DFT results

- Mg2HfPd3 (P4/mmm): r2SCAN meta-GGA reflectance at a wavelength of 450 nm 46 %, reflectance at a wavelength of 550 nm 50 %, reflectance at a wavelength of 633 nm 57 %, reflectance at a wavelength of 650 nm 59 %
- La3Ni3Ge (C2/m): r2SCAN meta-GGA reflectance at a wavelength of 450 nm 54 %, reflectance at a wavelength of 550 nm 54 %, reflectance at a wavelength of 633 nm 58 %, reflectance at a wavelength of 650 nm 58 %
- Sc4Ru7Si6 (Im-3m): r2SCAN meta-GGA reflectance at a wavelength of 450 nm 55 %, reflectance at a wavelength of 550 nm 52 %, reflectance at a wavelength of 633 nm 52 %, reflectance at a wavelength of 650 nm 53 %
- SrPd4AlSn2 (R-3m): r2SCAN meta-GGA reflectance at a wavelength of 450 nm 38 %, reflectance at a wavelength of 550 nm 60 %, reflectance at a wavelength of 633 nm 69 %, reflectance at a wavelength of 650 nm 70 %
- CaLaIrGa (Amm2): r2SCAN meta-GGA reflectance at a wavelength of 450 nm 50 %, reflectance at a wavelength of 550 nm 53 %, reflectance at a wavelength of 633 nm 53 %, reflectance at a wavelength of 650 nm 53 %
- Y2Cu2Zn (Immm): r2SCAN meta-GGA reflectance at a wavelength of 450 nm 50 %, reflectance at a wavelength of 550 nm 66 %, reflectance at a wavelength of 633 nm 70 %, reflectance at a wavelength of 650 nm 71 %
- Fe2Zn (Cmcm): r2SCAN meta-GGA reflectance at a wavelength of 450 nm 53 %, reflectance at a wavelength of 550 nm 54 %, reflectance at a wavelength of 633 nm 57 %, reflectance at a wavelength of 650 nm 57 %
- Nb4AuC2As (P-6m2): r2SCAN meta-GGA reflectance at a wavelength of 450 nm 51 %, reflectance at a wavelength of 550 nm 49 %, reflectance at a wavelength of 633 nm 55 %, reflectance at a wavelength of 650 nm 57 %
- BaAu4Al8Si (I4/mmm): r2SCAN meta-GGA reflectance at a wavelength of 450 nm 43 %, reflectance at a wavelength of 550 nm 38 %, reflectance at a wavelength of 633 nm 40 %, reflectance at a wavelength of 650 nm 41 %
- YIn5 (Cmmm): r2SCAN meta-GGA reflectance at a wavelength of 450 nm 76 %, reflectance at a wavelength of 550 nm 77 %, reflectance at a wavelength of 633 nm 76 %, reflectance at a wavelength of 650 nm 76 %
- YMg4Ga2 (Cmmm): r2SCAN meta-GGA reflectance at a wavelength of 450 nm 67 %, reflectance at a wavelength of 550 nm 63 %, reflectance at a wavelength of 633 nm 64 %, reflectance at a wavelength of 650 nm 63 %
- Mo2Ga (I4/mmm): r2SCAN meta-GGA reflectance at a wavelength of 450 nm 55 %, reflectance at a wavelength of 550 nm 53 %, reflectance at a wavelength of 633 nm 51 %, reflectance at a wavelength of 650 nm 52 %